Calculated properties

| compound | space group | system | method | remark | result |
|---|---|---|---|---|---|
| amorphous Al2O3 on amorphous In3GaZn2O8 | - | Al atom (bonded to 4 O at 1.71 to 1.84 Å; 2.7 Å from the defect's centre; 0.2 Å into the amorphous In3GaZn2O8 from the interface) at an O vacancy (charge +2; 1.2 Å into the amorphous Al2O3 from the interface) in a stack | r2SCAN ΔSCF on HSE06 geometries | atoms' shifts narrowly missed their lab check; one small model of the interface; includes a wider rearrangement of the stack; the frozen core made Al's shifts 12% off in test molecules | core-level Al 2p binding-energy shift (relative to the same atom without the defect) 0.48 eV |
| reaction Sc(MeCp)3* → Sc(MeCp)2* + (MeCp)* on Al/Sc-terminated Al3Sc(111) precovered with 2.5 CH3CH(CH2)CH3 per nm² | - | 2.03 nm² cell | harmonic transition-state theory on RPBE//rev-vdW-DF2 | the barrier may be too high, as the path starts above the reactants' lowest state; any barrier to entering the layer is left out; only an estimate, as no saddle converged; may be too fast, as any rise to the separated fragments isn't counted | log10 of the reaction probability per collision from the gas (300 °C, if the layer doesn't block it) -32.0 |
| O on C's site near the interface of SiO2 on the polar faces of 4H-SiC | - | 0.5 Å into the 4H-SiC from interface 1, the Si face, (0001), of 4H-SiC against SiO2, at a site bonded to 4 Si, Fermi level at the VBM of 4H-SiC, against O2 molecules and graphite | DFT-HSE06 | one site in one model; its depth differs with its charge; not checked against measurements | formation energy (charge +1) -2.48 eV |
| amorphous In-Zn oxide (In:Zn = 2:1) | - | O atom (bonded to 3 In and 1 Zn; 2.82 Å from the defect) at an O vacancy holding one H (charge -1; as H on metal; the missing O was bonded to 3 In; nearest metals In at 1.9 Å, In at 2.0 Å, In at 2.7 Å, Zn at 3.0 Å and Zn at 3.1 Å) | LAK on r2SCAN geometries | such values missed their lab check; a learned potential made the glass; it may ionize in a larger cell; metals trap two of the electrons, and in HSE06 such forms are almost never as stable as charge +1 | quadrupole coupling C_Q of ¹⁷O 1.98 MHz |
| elementary step Rh(CH2CHCH2)(CO)2(ads) + H(ads) → Rh(CO)2(ads) + CH3CHCH2(ads) on RhAl(110) (Al/Rh termination) precovered with 7.9 H atoms/nm² | - | 1.01 nm² cell | harmonic transition-state theory on RPBE//rev-vdW-DF2 | the barrier may be too low, as DFT didn't follow the whole path; DFT didn't follow the whole path; may be too fast, as any rise to the separated fragments isn't counted | log10 of the forward rate constant in s⁻¹ (200 °C, per site at unit coverages) 2.3; log10 of the forward rate constant in s⁻¹ (300 °C, per site at unit coverages) 4.2; log10 of the forward rate constant in s⁻¹ (400 °C, per site at unit coverages) 5.5 |
| non-crystalline Ga-Zn oxide of metal composition Ga:Zn = 5:1 | - | O atom (bonded to 3 Ga; 3.48 Å from the defect) at an O vacancy holding one H (charge +1; as H on metal; the missing O was bonded to 3 Ga; nearest metals Ga at 1.8 Å, Ga at 2.1 Å, Ga at 2.9 Å, Ga at 3.1 Å and Ga at 3.7 Å) | LAK on r2SCAN geometries | such values missed their lab check; a learned potential made the glass; includes a lasting rearrangement of the glass | quadrupole coupling C_Q of ¹⁷O 4.93 MHz |
| one Au interstitial in carbon-doped oxide (SiCOH) with one in four bridges being CH2 | - | Fermi level at mid-gap | HSE06 on r2SCAN geometries | not checked against measurements; the glass is a bond-switching model; no lower charge was tried | most stable charge state -1 e |
| lithium and silicon co-doped AlN, rocksalt phase, at 12.5% and 25% of the cation sites, respectively | - | stress-free, one quasi-random Al30Si12Li6N48 cell | r2SCAN+rVV10 | not checked against measurements | lattice constant a 4.003 Å |
| wurtzite ZnO | P63mc | N on O's site next to a vacancy of Zn, net spin 0 μB at charge +3 and 1 μB at charge +2, in a metastable form at charge +2 | DD-r2SCAN | it has rearranged away from the named sites; the same atoms are lower as another defect; one charge is never the lowest (negative U) | mass-weighted displacement ΔQ between the charge states (+3/+2) 3.90 amu^½ Å; largest displacement of an atom between the charge states (+3/+2) 0.26 Å |
| alpha-alumina | R-3c | complex formed by Cl substituting for O and Zn substituting for Al, charge +1, spin 1/2, about C1 symmetry, nucleus: Zn with 3 O at 1.84 to 1.90 Å and 1 Cl at 2.41 Å, part of the defect, 2.77 Å from the atom with the most spin | DFT-HSE06 | - | quadrupole coupling eQVzz/h of ⁶⁷Zn 53.7 MHz; field-gradient asymmetry η 0.25; net spin on the atom (in its Voronoi cell) 0.003 electrons; net s spin on the atom (in its PAW sphere) -0.001 electrons; net p spin on the atom (in its PAW sphere) -0.001 electrons; net d spin on the atom (in its PAW sphere) 0.005 electrons |
| reaction Rh(cod)(Cp)* + O* → Rh(cod)* + cyclo[CH(O)CHCHCHCH]* on Rh(211) | - | cod: 1,5-cyclooctadiene | harmonic transition-state theory on rev-vdW-DF2 | this method missed its lab check on barriers; an adsorbate's ring lies on the surface, and has nearly left its metal; only an estimate, as no saddle converged | log10 of the forward rate constant in s⁻¹ (200 °C, per site at unit coverages) -0.6; log10 of the forward rate constant in s⁻¹ (300 °C, per site at unit coverages) 1.7; log10 of the forward rate constant in s⁻¹ (400 °C, per site at unit coverages) 3.3 |
| titanium disilicide | Cmcm | interstitial P atom, another low site, P takes a site of Si and pushes that atom out, P next to 3 Si and 4 Ti, host Si displaced off the lattice sites, 0.35 Å from the nearest ideal Si site | DFT-r2SCAN | rough, from a coarse k-mesh | relaxation volume 19.9 Å³ |